Computed values

the ordered W0.5Mo0.5Ge2 (110) surface [P4/mmm, #123] (slab thickness = 9.3 Å) was studied in HSEsol, where its work function equals 4.42 eV.

Within DFT-PBEsol, the (11-20) surface of MgTi2C [R-3m] (6.1 Å film) is found to have a work function of 3.35 eV.